Simulation summary

crystal  symmetry  functional  result
Mg3HfIr8  #156  vdW-DF  DOS within ~0.4 eV of EF 0.617 states/eV per atom
alpha′-Ag3In  -  PET-OMAD-S (machine-learned potential)  wavenumber of the lowest-lying optical phonon at the Brillouin zone centre (negative if imaginary) 90.03 1/cm